First-principles data

Crystal & Space group & Case & Theory & Remark & Result & measured \\
\hline
Cr3Si-type triniobium aluminide & - & point defect Zr_Nb, 16.7% Zr & DFT (LDA) & doubtful: the average over energy may be far from the value at the Fermi level itself, and can even change the other way & density of states within about 0.4 eV of the Fermi level 1.313 states/eV per atom & - \\
L12 Fe3Pt & Pm-3m, No. 221 & (1 1 1) facet, 8.5 Å film & DFT-PBE & - & density of states within about 0.2 eV of the Fermi level 1.143 states/eV per atom; spin polarisation near the Fermi level -77.57 %; largest spin moment on one atom 2.892 μB & - \\
Zn4Te3Se & P-43m, No. 215 & - & Stillinger-Weber (force field) & - & volume 27 Å³ per atom & - \\
SnGe3 & Fmm2, No. 42 & point defect V_Sn[0], 32-atom cell, Sn-rich & DFT-r2SCAN & - & formation energy 2.6 eV & - \\
Cu2OSe & P-4m2 & under -1.6% of biaxial strain in the (001) plane (on the ordered crystal's own axes) & DFT-PBE & - & lattice constant a 3.200 Å; lattice constant c 5.968 Å & - \\
MgZnO2 & P3m1, No. 156 & point defect Fe_Zn, 1 in 9 & RPBE & doubtful: the moment doesn't fit the electron count, so bands are partly filled on this k-mesh & net spin moment of the cell 4.131 μB; largest spin moment on one atom 3.655 μB & - \\
Na2MnCoAs2 & P-4m2, No. 115 & point defect V_Mn[0], 24-atom cell & DFT-PBEsol & doubtful & density of states within about 0.4 eV of the Fermi level 0.528 states/eV per atom; spin polarisation near the Fermi level 5.54 %; net spin moment of the cell 2.262 μB; largest spin moment on one atom 2.446 μB & - \\
MgSnN2 (magnesium tin nitride) & P-6m2, No. 187 & (11-20) facet, 3.7 Å film & DFT-PBE & - & surface energy 1.0 J/m² & - \\
FeCoNi & I4mm, No. 107 & (1 0 0) facet, 3.7 Å film & DFT-PBEsol & - & net magnetic moment 1.8 μB per atom & - \\
Ge7Si & R3m, No. 160 & point defect P_Ge (site 3 of 7), 1 in 28 & DFT-PBEsol & doubtful & substitution energy 0.3 eV & - \\
Ga4Se3S & P3m1, No. 156 & - & HSE06@PBE & - & computed widest gap near the Fermi level 1.716 eV; computed gap between filled and empty levels 1.716 eV & - \\
PbAl2SnO6 & R3 & neutral Sn vacancy, 40-atom cell & DFT-r2SCAN & - & mean outward shift of the defect site's first shell of neighbours 0.218 Å; largest shift of a host atom 0.387 Å & - \\
Ta2VC3 & P-3m1, No. 164 & - & MACE-MPA-0 (machine-learned potential) & - & lowest optical phonon at the zone centre (negative if imaginary) 95.66 cm⁻¹ & - \\
Al2Cu & P-3m1, No. 164 & (10-10) facet, 9.8 Å film & DFT-PBEsol & - & work function 4.2 eV & - \\
BN (boron nitride) & - & point defect Si_N in a sheet, 1 in 16 & DFT-PBEsol & doubtful & ionization potential 5.3 eV & - \\
Pb6SeSTe4 & Cmmm, No. 65 & - & DFT-PBEsol & - & bulk modulus 47 GPa & - \\
ZrTiN2 & P4/mmm, No. 123 & point defect Zr_Ti[0], 32-atom cell & DFT-PBEsol & - & density of states within about 0.4 eV of the Fermi level 0.379 states/eV per atom & - \\
Zn6SSe5 & Cm, No. 8 & (0 1 0) facet, 18.1 Å film & DFT-PBE & - & electron affinity 4.2 eV & - \\
CdI2-type platinum diselenide & - & atomically thin sheet, 3 layers & DFT (LDA) & doubtful & density of states within about 0.2 eV of the Fermi level 0.194 states/eV per atom & - \\
Cd6SeS5 & P31m, No. 157 & - & DFT-PBEsol & - & density 5.009 g/cm³; mean distance to the nearest neighbour 2.530 Å; lattice constant a 7.193 Å; lattice constant c 6.761 Å; mean distance from Se to its 4 nearest neighbours 2.625 Å; mean distance from S to its 4 nearest neighbours 2.525 Å & - \\
CdCl2 (cadmium chloride) & P-4m2, No. 115 & atomically thin sheet, 1 layer & PBE+D3(BJ) & - & electron affinity 4.3 eV & - \\
face-centered cubic nickel & - & (0 0 1) facet, 5.2 Å film & DFT-PBEsol & - & net magnetic moment 0.7 μB per atom & - \\
LiHS & Ama2 & neutral Li interstitial, 48-atom cell & DFT-PBEsol & - & largest shift of a host atom 0.611 Å & - \\
LiCuO & I4/mmm, No. 139 & (1 1 0) facet, 6.0 Å film & rigid-ion Morse (force field) & - & surface energy 0.3 J/m² & - \\
ScInN2 & R-3m, No. 166 & (11-20) facet, 8.1 Å film & DFT-PBE & - & work function 3.9 eV & - \\
Ta3B4 & Immm, No. 71 & - & WC & - & density of states within about 0.2 eV of the Fermi level 0.261 states/eV per atom & - \\
LuNi2Ge2 & I4/mmm, No. 139 & (1 0 0) facet, 6.0 Å film & DFT-PBE & - & mean distance to the nearest neighbour 2.436 Å; distance between the film's outermost nuclei 4.497 Å; shortest distance between two atoms 2.258 Å & - \\
beta′-AuZn & - & - & DFT-PBE & - & density of states within about 0.4 eV of the Fermi level 0.238 states/eV per atom & - \\
ZrSiC2 & Pmc2_1, No. 26 & - & DFT-PBE & - & volume 13 Å³ per atom & - \\
NbGe2 (niobium digermanide) & P6_222, No. 180 & - & DFT (LDA) & - & density of states within about 0.4 eV of the Fermi level 0.372 states/eV per atom & - \\
α-cristobalite silica & P4_12_12, No. 92 & - & DFT-PBEsol & - & formation energy -2.8 eV per atom & formation enthalpy -215.95 kcal/mol, or -3.1215 eV/atom (β-cristobalite, 298 K, low-temperature form, below 523 K) \\
PbCdTe2 & R3m, No. 160 & - & DFT (LDA) & - & hole mass (harmonic mean over directions) 0.390 m_e & - \\